[LAK ΔSCF on r2SCAN geometries] (010)-oriented monoclinic ZrO2 between two (001)-oriented TiN electrodes with O added at an areal density of 5.5 nm⁻², Zr atom (bonded to 6 O at 2.04 to 2.21 Å; bonded to the added O; 3.1 Å into the monoclinic ZrO2(010) from the electrode's outer plane) at interstitial O (4.3 Å into the monoclinic ZrO2(010) from the electrode's outer plane) in a stack (remark: atoms' shifts narrowly missed their lab check; one small model of the interface; includes a wider rearrangement of the stack; a final state screened by an electron from the metal, up to 1 eV under the poorly screened one; the oxide's binding energies are probably too high): difference of the Zr 3d binding energy from that of gaseous ZrF4 (the solid's counted from the Fermi level, and the gas's from the vacuum level) = -9.06 eV